{"formula": "lone Se adatom on free-standing phosphorene-like (puckered) monolayer GeSe", "xc": "HSE", "remark": "depends on the cell's size; an unsure charge correction; such values missed their lab check", "(2+/1+) double donor level above the valence band [eV]": -0.51, "(2+/1+) double donor level below the conduction band [eV]": 2.42, "(+2/+1) charge transition level relative to the vacuum level [eV]": -5.63}
{"formula": "vacancy of As beside a vacancy of As in free-standing monolayer arsenene (buckled honeycomb)", "xc": "rev-vdW-DF2", "remark": "a lower state was found; such values missed their lab check", "(1+/0) donor level above the valence band [eV]": -1.20, "donor ionization energy (1+/0) [eV]": 2.76, "(+1/0) charge transition level relative to the vacuum level [eV]": -6.69, "acceptor ionization energy (0/1-) [eV]": 1.51, "(0/1-) acceptor level below the conduction band [eV]": 0.05, "(0/-1) charge transition level relative to the vacuum level [eV]": -3.98}
{"formula": "α-quartz silicon dioxide", "case": "interstitial silver atom (Ag_{i}), net spin moment: 1 μB for charge 0, 0 μB for charge -1, metastable defect configuration for charge -1", "xc": "DD-r2SCAN", "remark": "one charge is never the lowest (negative U)", "acceptor ionization energy (0/1-) [eV]": 7.81, "(0/1-) acceptor level below the conduction band [eV]": 2.77}
{"formula": "β-silicon nitride", "case": "cadmium atom occupying a silicon lattice site (Cd_{Si}), spin magnetic moments of 1 and 2 μB in charge states +1 and 0, respectively", "xc": "HISS", "remark": "the spin is unsure; this method missed its lab check", "(1+/0) donor level above the valence band [eV]": 0.46, "donor ionization energy (1+/0) [eV]": 6.16}
{"formula": "silicon carbodiimide nitride", "sg": "Aea2", "case": "interstitial zinc atom (Zn_{i})", "xc": "DD-RSH-CAM", "remark": "a lower state may be missing; this method missed its lab check", "(2+/0) transition level above the valence band [eV]": 3.79, "(2+/0) transition level below the conduction band [eV]": 3.68}
{"formula": "3C-SiC", "sg": "F-43m", "case": "Mo on Si's site, in its lowest form at each charge", "xc": "DD-r2SCAN", "remark": "not checked against measurements", "(1+/0) donor level above the valence band [eV]": 1.33, "rate of change with pressure of E_T − E_V for the (+1/0) level [meV/GPa]": 10, "linear pressure coefficient of E_CBM − ε(+1/0) [meV/GPa]": -12}
{"formula": "2H-MoS2", "sg": "P63/mmc", "case": "interstitial C", "xc": "r2SCAN+rVV10 with HSE06 band edges", "remark": "a lower state may be missing", "acceptor ionization energy (0/1-) [eV]": 0.69, "(0/1-) acceptor level below the conduction band [eV]": 0.79, "(1-/2-) double acceptor level above the valence band [eV]": 1.10, "(1-/2-) double acceptor level below the conduction band [eV]": 0.37}
{"formula": "gallium(III) arsenide", "case": "interstitial platinum atom (Pt_{i})", "xc": "DD-RSH-CAM", "remark": "a lower state may be missing; spin-orbit coupling matters here, and is left out; less sure for a partly filled d or f shell; this method missed its lab check", "(1+/0) donor level above the valence band [eV]": 0.16, "donor ionization energy (1+/0) [eV]": 1.41}
{"formula": "rutile titania", "sg": "P4_2/mnm", "case": "sodium atom occupying a titanium lattice site (Na_{Ti})", "xc": "DD-RSH-CAM", "(1+/3-) transition level above the valence band [eV]": 1.12, "(1+/3-) transition level below the conduction band [eV]": 2.97}
{"formula": "corundum-type gallium(III) oxide", "case": "interstitial aluminum atom (Al_{i})", "xc": "HSE06 + a hydrogenic model with r2SCAN's band mass", "remark": "a lower state may be missing; the host's gap may be too narrow; this method missed its lab check", "(3+/2+) triple donor level above the valence band [eV]": 4.48, "(3+/2+) triple donor level below the conduction band [eV]": 0.16, "(2+/1+) double donor level above the valence band [eV]": 4.57, "(2+/1+) double donor level below the conduction band [eV]": 0.07, "(1+/0) donor level above the valence band [eV]": 4.62, "donor ionization energy (1+/0) [eV]": 0.02}
{"formula": "magnesia", "case": "platinum atom occupying a magnesium lattice site (Pt_{Mg}), global-minimum configuration found for each charge state", "xc": "r²SCAN", "remark": "not checked against measurements", "(1+/0) donor level above the valence band [eV]": 2.56, "rate of change with pressure of E_T − E_V for the (+1/0) level [meV/GPa]": 14, "linear pressure coefficient of E_CBM − ε(+1/0) [meV/GPa]": 48}
{"formula": "Mn substitution at W paired with a neighbouring H adatom, free-standing 2D 2H-WS2", "xc": "dielectric-dependent range-separated hybrid r2SCAN", "remark": "such values missed their lab check", "(1-/2-) double acceptor level above the valence band [eV]": 3.19, "(1-/2-) double acceptor level below the conduction band [eV]": -0.26, "(-1/-2) charge transition level relative to the vacuum level [eV]": -3.24}